Computed values

amorphous HfO$_2$ with 6.7 OH/nm², reaction O-H* + AlMe2(OiPr) → O-AlMe2* + iPrOH (AlMe2(OiPr) = isopropoxodimethylaluminium), simulation cell cross-section 1.19 nm² by r2SCAN+rVV10 (remark: this method missed its lab check on barriers; one patch of a glass that a learned potential made) => saddle-point energy relative to the isolated reactants -2.28 eV
the bcc Ta(110) / hcp Ru(0001) junction, listed from the bottom up, matched at 9:11 surface cells, strained by up to 0.1%, each crystal's close-packed rows turned from the last one's by 5° by PBEsol + Landauer transport (remark: the same calculation in r2SCAN missed its lab check; an idealized interface) => area-specific resistance 0.729 fΩ m², ⟨R⟩ for electrons impinging from the bottom Ta lead 56.6 %, 1 − T̄ for electrons incident from the upper Ru (T̄ = mean transmission probability) 54.7 %, G/A (Landauer) 0.7628 ×10¹⁵ S/m²
InGaZnO$_4$ quenched into the amorphous state at 3 K ps⁻¹, Zn atom (bonded to 4 O at 1.87 to 2.12 Å), melt-quench model no. 5, without defects by DFT (r2SCAN) (remark: such values missed their lab check; a learned potential made the glass) => ⁶⁷Zn quadrupolar coupling constant C_Q 28.8 MHz, quadrupolar asymmetry parameter η$_Q$ 0.75
clean W(110) surface, reaction C4H10N* → C4H9* + HN* at a full inhibitor layer of butylamine (bound by BuNH2 → C4H10N* + ½ H2; 6.1 per nm²), simulation cell cross-section 1.48 nm² by rev-vdW-DF2//r2SCAN+rVV10 (remark: r2SCAN+rVV10 missed its lab check on layers' densities and losses; the products may lie far above their lowest places) => ΔE$_{rxn}$ (adsorbed products) -0.24 eV